First-principles data

With SevenNet-l3i5 (machine-learned potential), we obtain for the (010) surface of TiSi (Cmmm) (8.2 Å film) a surface energy of 1.23 J/m².
With SevenNet-l3i5 (machine-learned potential), we obtain for a neutral Ti-on-Sr antisite in Sr2TiRuO6 (I4/m) (30-atom cell, from the pure elements) a formation energy of 1.16 eV.